one H atom on suspended 1H-WSe2 monolayer with a closest-spaced top–bottom pair of Se vacancies (at its landing spot on the sheet) was studied in RPBE-D3(0) on r2SCAN+rVV10 geometries, where its total magnetization equals 1 μ_B.
Within HSE, a Ge dangling bond (backed by three Ge) with added NH2 near the interface of Al2O3 on Ge(001) (0.5 Å into the Ge from interface 2, the lower (001) face of Ge against Al2O3) (remark: one site in one model; its depth differs with its charge) is found to have a net magnetic moment (spin only) in charge state 0 of 0.00 μ_B.
Si_db + O (site back-bonded to three Si) near the interface of a Si2N2O film on a Si(001) substrate (Si side of interface 2, d = 1.0 Å) was studied in HSE (remark: one site in one model; the passivant also bonds to other atoms), where its net magnetic moment (spin only) in charge state -1 equals 0.00 μ_B, its nearest-neighbour distance of the O atom (O–Si), q = -1 equals 1.599 Å and its q_IAO(O), charge state -1 equals -0.90 e.
a Si vacancy near the SiO2/4H-SiC interface on the polar faces (model 4) (within the 4H-SiC layer, 6.4 Å from its C-polar (000-1) face adjoining SiO2 at interface 2, site bonded to 4 C) was studied in HSE (remark: one site in one model), where its net magnetic moment (spin only) in charge state -4 equals 0.00 μ_B and its d_min(C–C) across the vacancy, q = -4 equals 3.32 Å.
Within HSE, O vacancy close to the Si(001)/HfSiO4 interface (lower Si(001)/a-HfSiO4 interface (interface 2), 2.9 Å into the a-HfSiO4, site bonded to 3 Hf) (remark: one site in one model) is found to have a net magnetic moment (spin only) in charge state 0 of 0.00 μ_B and a d_min(Hf–Hf) across the vacancy, q = 0 of 3.55 Å.
Within HSE, interstitial H near the interface of SiO2 on the polar faces of Al0.25Ga0.75N (3.4 Å into the Al0.25Ga0.75N from interface 1, the metal face, (0001), of Al0.25Ga0.75N against SiO2, bonded to 1 N at charge +1, bonded to 2 Al + 1 Ga at charge -1) (remark: one site in one model; the H stays a proton, with its electrons on the stack's own atoms) is found to have a net magnetic moment (spin only) in charge state 0 of 1 μ_B, a nearest-neighbour distance of the H atom (H–N), q = 0 of 1.011 Å, a q_IAO(H), charge state 0 of 0.24 e and a maximum Hirshfeld spin moment on a single atom (Ga), charge state 0 of 0.52 μ_B.
Within HSE, N on O's site near the interface of amorphous Al2O3 on amorphous In3GaZn2O8 (2.4 Å into the amorphous In3GaZn2O8 from interface 1, at a site bonded to 2 Ga + 1 Zn) (remark: one site in one model) is found to have a net magnetic moment (spin only) in charge state +1 of 0.00 μ_B, a nearest-neighbour distance of the N atom (N–O), q = +1 of 1.446 Å and a q_IAO(N), charge state +1 of -0.65 e.
Within HSE, N on O's site near the interface of Al2O3 on Al0.25Ga0.75N(0001) (0.7 Å into the amorphous Al2O3 from interface 1, the Ga face, (0001), of Al0.25Ga0.75N against Al2O3, at a site bonded to 2 Al + 1 Ga) (remark: one site in one model) is found to have a net magnetic moment (spin only) in charge state -1 of 0.00 μ_B, a nearest-neighbour distance of the N atom (N–Al), q = -1 of 1.782 Å and a q_IAO(N), charge state -1 of -1.08 e.
Within HSE, near-interfacial V_O (S added) in Si4O5N2/Si(001) (at a depth of 0.3 Å in amorphous Si4O5N2 from interface 1) (remark: one site in one model) is found to have a net magnetic moment (spin only) in charge state 0 of 0.00 μ_B, a nearest-neighbour distance of the S atom (S–Si), q = 0 of 2.075 Å and a q_IAO(S), charge state 0 of -0.41 e.
Within HSE, a germanium vacancy close to the Ge(001)/GeO2 interface (8.4 Å into the Ge from interface 2, Ge coordination 4) (remark: one site in one model) is found to have a net magnetic moment (spin only) in charge state -4 of 0.00 μ_B and a d_min(Ge–Ge) across the vacancy, q = -4 of 2.96 Å.
a Ga DB (N_3 back-bonds) with added O near the Al2SiO5/GaN(0001) interface (0.8 Å from the Al2SiO5/Ga-face GaN(0001) interface (interface 1), on the GaN side) was studied in HSE (remark: one site in one model; the passivant also bonds to other atoms), where its net magnetic moment (spin only) in charge state -1 equals 0.00 μ_B, its nearest-neighbour distance of the O atom (O–Al), q = -1 equals 1.845 Å and its q_IAO(O), charge state -1 equals -0.85 e.
substitutional Ga on an Hf site near the amorphous HfO2/amorphous In3GaZn2O8 interface (distance to interface 1 = 5.8 Å, in a-HfO2, O coordination number 6) was studied in HSE (remark: one site in one model), where its net magnetic moment (spin only) in charge state -1 equals 0.00 μ_B, its nearest-neighbour distance of the Ga atom (Ga–O), q = -1 equals 1.846 Å and its q_IAO(Ga), charge state -1 equals 1.04 e.
Within HSE, interstitial In near the interface of amorphous HfO2 on amorphous InGaZn4O7 (6.8 Å into the amorphous InGaZn4O7 from interface 1, bonded to 5 O at charge +3) (remark: one site in one model; the defect moves or rebonds away from this site) is found to have a net magnetic moment (spin only) in charge state +3 of 0.00 μ_B, a nearest-neighbour distance of the In atom (In–O), q = +3 of 2.077 Å and a q_IAO(In), charge state +3 of 1.19 e.
Within r2SCAN+rVV10, free-standing graphene with a six-atom hole (one ring) whose 6 rim atoms each carry one F (sheet supercell with 72 atoms) is found to have a total magnetization of 0.00 μ_B, a radius of the widest straight channel through the sheet (to the nuclei) of 1.73 Å, an out-of-plane buckling of 0.47 Å and a largest displacement of an atom as the defect relaxes of 0.26 Å.
V_O near the a-Al2O3/bixbyite-In2O3(001) interface (distance to interface 2 = 5.1 Å, in a-Al2O3, Al coordination number 3) was studied in HSE (remark: one site in one model; the defect moves or rebonds away from this site), where its net magnetic moment (spin only) in charge state +2 equals 0.00 μ_B and its d_min(Al–Al) across the vacancy, q = +2 equals 3.09 Å.
free-standing monolayer 1H-MoSe2 with O in place of one Se of the upper face (sheet supercell with 81 atoms) was studied in r2SCAN+rVV10, where its total magnetization equals 0.00 μ_B, its radius of the widest straight channel through the sheet (to the nuclei) equals 1.84 Å and its largest displacement of an atom as the defect relaxes equals 0.25 Å.
Within HSE, an O vacancy near the interface of HfO2 on In-terminated InP(001) (1.2 Å into the amorphous HfO2 from interface 1, the upper cation-terminated (001) face of InP against HfO2, at a site bonded to 2 Hf + 1 In) (remark: one site in one model) is found to have a net magnetic moment (spin only) in charge state 0 of 0.00 μ_B and a shortest distance between neighboring atoms across the vacancy, In-Hf, charge state 0 of 3.12 Å.
interstitial O near the a-Al2O3/a-InGa3Zn2O8 interface (distance to interface 1 = 2.4 Å, in a-Al2O3, local coordination 3 Al + 1 O at q = 0, 4 Al at q = -2) was studied in HSE (remark: one site in one model), where its net magnetic moment (spin only) in charge state 0 equals 0.00 μ_B, its shortest bond length of the O atom, to O, charge state 0 equals 1.416 Å and its q_IAO(O), charge state 0 equals -0.42 e.
Within HSE, V_O near the Al2O3/InAs(001) interface (In-terminated InAs) (1.1 Å into the amorphous Al2O3 from interface 2, the lower cation-terminated (001) face of InAs against Al2O3, at a site bonded to 2 Al + 1 In) (remark: one site in one model) is found to have a net magnetic moment (spin only) in charge state +2 of 0.00 μ_B and a shortest distance between neighboring atoms across the vacancy, Al-In, charge state +2 of 3.42 Å.
an Si₂=Se• centre in place of the Si₂=N• dangling bond near the interface of Si3N4 on the polar faces of Al0.25Ga0.75N (interface 1, a-Si3N4 on the metal face of Al0.25Ga0.75N(0001), 3.3 Å into the Si3N4) was studied in HSE (remark: one site in one model), where its net magnetic moment (spin only) in charge state -2 equals 0.00 μ_B, its nearest-neighbour distance of the Se atom (Se–Si), q = -2 equals 2.344 Å and its q_IAO(Se), charge state -2 equals -0.75 e.
an O vacancy with added NH near the interface of orthorhombic HfO2(100) on amorphous SiO2 (0.7 Å into the orthorhombic HfO2 from interface 1) was studied in HSE (remark: one site in one model; the passivant doesn't stay bonded at the defect; its depth differs with its charge), where its net magnetic moment (spin only) in charge state +5 equals 1 μ_B and its maximum Hirshfeld spin moment on a single atom (N), charge state +5 equals 0.47 μ_B.
interstitial O near the interface of Hf0.5Zr0.5O2/SiO2 on Si(001) (1.5 Å into the amorphous SiO2 from interface 3, the second interface of SiO2 with Hf0.5Zr0.5O2, bonded to 1 O + 1 Si at charge 0, bonded to 2 Si at charge -2) was studied in HSE (remark: one site in one model), where its net magnetic moment (spin only) in charge state 0 equals 0.00 μ_B, its shortest bond length of the O atom, to O, charge state 0 equals 1.450 Å and its q_IAO(O), charge state 0 equals -0.46 e.
Within HSE, an As vacancy near the heterointerface of In0.5Al0.5As grown pseudomorphically on In0.5Ga0.5As(001) (6.6 angstroms inside the In0.5Ga0.5As from interface 1, at a site with 2 Ga and 2 In bonds) (remark: one site in one model) is found to have a net magnetic moment (spin only) in charge state -2 of 1 μ_B, a shortest distance between neighboring atoms across the vacancy, Ga-In, charge state -2 of 2.75 Å and a maximum Hirshfeld spin moment on a single atom (Ga), charge state -2 of 0.16 μ_B.
interstitial O near the a-HfO2/a-In2O3 interface (a-In2O3, 2.9 Å from interface 2, bonding 1 Hf + 2 In (charge +1) / 4 In (charge -2)) was studied in HSE (remark: one site in one model; the defect moves or rebonds away from this site), where its net magnetic moment (spin only) in charge state 0 equals 0.00 μ_B, its nearest-neighbour distance of the O atom (O–In), q = 0 equals 2.071 Å and its q_IAO(O), charge state 0 equals -0.80 e.